First-principles data

crystal  space group  system  theory  remark  substitution energy E_sub [eV]
BaSrPd4As4  C2/m  Sb substituting for As (site 1 of 2), 1 in 12  SevenNet-0 (machine-learned potential)  -  0.1
SnSi5C6  P3m1  B substituting for Si (site 1 of 5), 1 in 15  PET-OMAD-S (machine-learned potential)  -  2.0
Cd2Zn3Se3Te2  Cm  S_Se defect (next to 4 Zn), sublattice concentration 1/9  PBE  doubtful: it includes the strain energy of another functional's geometry  0.0
CoNiGeSi3  R3m  Al_Ni defect, sublattice concentration 1/4  PET-OMat-S (machine-learned potential)  -  2.6
Ge3Si  P63mc  As substituting for Ge (next to 1 Ge and 3 Si), under -1.6% of biaxial strain in the (0001) plane, 1 in 24  PBE  doubtful: it includes the strain energy of another functional's geometry  0.6
Cu  Fm-3m  Zn substituting for Cu, 1 in 27  PBE  doubtful: it includes the strain energy of another functional's geometry  -0.1
cadmium indate (CdIn2O4)  I41/amd  F_O defect, sublattice concentration 1/16  PBE  doubtful: it includes the strain energy of another functional's geometry  -0.7
RuIrPtNiAl4  Pmmm  Au_Pt defect, sublattice concentration 1/4  PBEsol  -  1.6
In2GaSb3  Cm  Cd_Ga defect, sublattice concentration 1/5  PBEsol  doubtful  0.4
BaGa2H2  P-3m1  Si_Ga defect, sublattice concentration 1/12  PET-OMat-S (machine-learned potential)  -  0.3
SnPtS2Se2  P3m1  Al substituting for Sn, 1 in 4  LDA  doubtful: it includes the strain energy of another functional's geometry  -1.5
Zn2Mn3O8  P63mc  Cu_Zn defect (6-fold site), sublattice concentration 1/4  PBEsol  -  2.0